Computed values

We ran MEAM (force field) on L10 NiCu (uniaxial strain ε = +1% along [110]) and found that its E_strained − E_unstrained is 0.387 meV/atom and its stress along the uniaxial loading direction (positive for tension) is 1.104 GPa. When rutile (TiO2) ((001)-plane biaxial strain: +1.5%) is calculated with Buckingham (force field), the E_strained − E_unstrained is 6.225 meV/atom and the average in-plane normal stress (+ tensile, − compressive) is 6.430 GPa. We ran PBE on monoclinic Y2GeSiO7 (Cm) ((010)-plane biaxial strain: +1%) and found that its E_strained − E_unstrained is 1.698 meV/atom and its average in-plane normal stress (+ tensile, − compressive) is 2.089 GPa. We ran GFN1-xTB (tight binding) on monoclinic Co2PtNiSi4 (cobalt platinum nickel silicide) (Pm) ((010)-plane biaxial strain: -1%) (remark: doubtful: it relaxed to a cell whose proportions differ from the given one's by over 8%) and found that its E_strained − E_unstrained is 1.615 meV/atom and its average in-plane normal stress (+ tensile, − compressive) is -1.629 GPa. When rhombohedral Cu3TeS3Cl (R3m) (applied [1-100]–[11-20] shear of +4.5%) is calculated with PET-OMat-S (machine-learned potential), the E_strained − E_unstrained is 3.069 meV/atom and the shear stress is 1.015 GPa. We ran Tersoff (force field) on monoclinic GeSi3 (Cm) (uniaxial strain ε = +0.5% along [100]) and found that its E_strained − E_unstrained is 0.223 meV/atom and its stress along the uniaxial loading direction (positive for tension) is 0.700 GPa. When trigonal TaNbVN3 (tantalum niobium vanadium nitride) (P3m1) ((0001)-plane biaxial strain: +2.4%) is calculated with SevenNet-0 (machine-learned potential), the E_strained − E_unstrained is 24.68 meV/atom and the average in-plane normal stress (+ tensile, − compressive) is 14.76 GPa. When tetragonal perovskite BaTiO3 ((100)-plane biaxial strain: +1.5%) is calculated with PET-MAD-S 1.6 (machine-learned potential), the E_strained − E_unstrained is 3.742 meV/atom and the average in-plane normal stress (+ tensile, − compressive) is 2.933 GPa. When trigonal Mo4S7Se (P3m1) ((0001)-plane biaxial strain: -0.5%) is calculated with MACE-MPA-0+D3(BJ) (machine-learned potential), the E_strained − E_unstrained is 1.000 meV/atom and the average in-plane normal stress (+ tensile, − compressive) is -1.794 GPa. When monoclinic Hg2ZnTe3 (mercury zinc telluride) (C2) ((100)-plane biaxial strain: -1%) is calculated with PBEsol, the E_strained − E_unstrained is 0.993 meV/atom and the average in-plane normal stress (+ tensile, − compressive) is -0.583 GPa. We ran PBE on monoclinic Cs2Na2Sb2O5 (Cm) ((010)-plane biaxial strain: +1%) and found that its E_strained − E_unstrained is 0.328 meV/atom and its average in-plane normal stress (+ tensile, − compressive) is 0.321 GPa. When tetragonal YScInN3 (yttrium scandium indium nitride) (I4mm) ((110)-plane biaxial strain: +4.5%) is calculated with PET-OMat-S (machine-learned potential), the E_strained − E_unstrained is 37.51 meV/atom and the average in-plane normal stress (+ tensile, − compressive) is 8.644 GPa. We ran PET-OMat-S (machine-learned potential) on monoclinic Ti-W-Ta compound TiW2Ta2 (Cm) (uniaxial strain ε = -2.4% along [001]) and found that its E_strained − E_unstrained is 4.501 meV/atom and its stress along the uniaxial loading direction (positive for tension) is -3.669 GPa. When monoclinic Ag2CO3 (uniaxial strain ε = -2.4% along [010]) is calculated with WC, the E_strained − E_unstrained is 2.175 meV/atom and the stress along the uniaxial loading direction (positive for tension) is -2.402 GPa. We ran PBE+D3 on SnSSe (P63mc) (+0.75% biaxial strain in the (0001) plane) and found that its E_strained − E_unstrained is 1.090 meV/atom and its average in-plane normal stress (+ tensile, − compressive) is 0.915 GPa. We ran PET-OMAD-S (machine-learned potential) on NbW2Si6 (C222) (+1% uniaxial strain along [100]) and found that its E_strained − E_unstrained is 1.323 meV/atom and its stress along the uniaxial loading direction (positive for tension) is 3.082 GPa. When triclinic Li3AlAs2Mo2O14 (P-1) (uniaxial strain ε = +1.2% along [001]) is calculated with SevenNet-0+D3(BJ) (machine-learned potential), the E_strained − E_unstrained is 0.489 meV/atom and the stress along the uniaxial loading direction (positive for tension) is 1.169 GPa. When Sb2Te3 (R-3m) (+4.5% uniaxial strain along [11-20]) is calculated with PET-OMat-S+D3(BJ) (machine-learned potential), the E_strained − E_unstrained is 5.388 meV/atom and the stress along the uniaxial loading direction (positive for tension) is 1.193 GPa. We ran PBEsol on cubic Mg4SnSiO8 (F-43m) (-2.4% biaxial strain parallel to (001), zero out-of-plane strain) and found that its E_strained − E_unstrained is 15.24 meV/atom and its average in-plane normal stress (+ tensile, − compressive) is -9.881 GPa. When trigonal ZrTaW4N6 (zirconium tantalum tungsten nitride) (P3m1) ((0001)-plane biaxial strain: +0.5%) is calculated with PBEsol (remark: doubtful), the E_strained − E_unstrained is 0.783 meV/atom. We ran CHGNet 0.3.0 (machine-learned potential) on C15 TaCo2 (Fd-3m) (+3.6% uniaxial strain along [001]) and found that its E_strained − E_unstrained is 5.276 meV/atom and its stress along the uniaxial loading direction (positive for tension) is 3.790 GPa. When orthorhombic Sn3Si5 (tin silicide) (Cmm2) (uniaxial [100] strain of +2%, laterally clamped) is calculated with GFN1-xTB (tight binding), the E_strained − E_unstrained is 4.773 meV/atom and the stress along the uniaxial loading direction (positive for tension) is 3.105 GPa. When tetragonal ScBa2NbO6 (scandium barium niobium oxide) (P4/mmm) (+1.6% biaxial strain parallel to (001), zero out-of-plane strain) is calculated with PBE, the E_strained − E_unstrained is 7.883 meV/atom and the average in-plane normal stress (+ tensile, − compressive) is 5.296 GPa. We ran PBEsol on orthorhombic HfZr2TiO8 (hafnium zirconium titanium oxide) (C222) (uniaxial [100] strain of -3%, laterally clamped) and found that its E_strained − E_unstrained is 10.91 meV/atom and its stress along the uniaxial loading direction (positive for tension) is -8.589 GPa. When rhombohedral MgZn4O5 (magnesium zinc oxide) (R3m) ((0001)-plane biaxial strain: -2.25%) is calculated with LDA, the E_strained − E_unstrained is 9.443 meV/atom and the average in-plane normal stress (+ tensile, − compressive) is -5.849 GPa. We ran PET-OMAD-S (machine-learned potential) on monoclinic YScSi2O7 (C2) ((001)-plane biaxial strain: -1%) and found that its E_strained − E_unstrained is 1.637 meV/atom and its average in-plane normal stress (+ tensile, − compressive) is -2.164 GPa. We ran LDA on zinc-blende AlP (F-43m) (+1.2% biaxial strain in the (110) plane) and found that its E_strained − E_unstrained is 3.139 meV/atom and its average in-plane normal stress (+ tensile, − compressive) is 2.129 GPa. When cubic Cr6CdGe (chromium cadmium germanide) (Pm-3) ((001)-plane biaxial strain: -1.6%) is calculated with MACE-MPA-0 (machine-learned potential), the E_strained − E_unstrained is 6.967 meV/atom and the average in-plane normal stress (+ tensile, − compressive) is -5.783 GPa. When trigonal HgMg3S2Se2 (P3m1) (-3% biaxial strain parallel to (11-20), zero out-of-plane strain) is calculated with TPSS, the E_strained − E_unstrained is 16.93 meV/atom and the average in-plane normal stress (+ tensile, − compressive) is -3.665 GPa. When cubic BaZrO3 (uniaxial [111] strain of +2%, laterally clamped) is calculated with LDA, the E_strained − E_unstrained is 5.238 meV/atom and the stress along the uniaxial loading direction (positive for tension) is 5.696 GPa. We ran SevenNet-l3i5 (machine-learned potential) on rhombohedral Ga2LuAlO6 (gallium lutetium aluminum oxide) (R3) (uniaxial strain ε = +2% along [0001]) and found that its E_strained − E_unstrained is 2.858 meV/atom and its stress along the uniaxial loading direction (positive for tension) is 4.403 GPa. We ran GFN1-xTB (tight binding) on monoclinic In4Ga3AlN8 (indium gallium aluminum nitride) (Pm) (applied [001]–[010] shear of +3%) and found that its E_strained − E_unstrained is 1.227 meV/atom and its shear stress is 0.880 GPa.